| Crystal | Symmetry | System | Functional | E_f [eV] |
|---|---|---|---|---|
| Cd2Zn2PS2Br | P2221 | neutral Cd vacancy, Cd-rich | r2SCANh | 2.25 |
| Y6AgBi2 | P-62m, #189 | neutral Bi vacancy (V_Bi), Bi-rich | DFT-r2SCAN | 3.78 |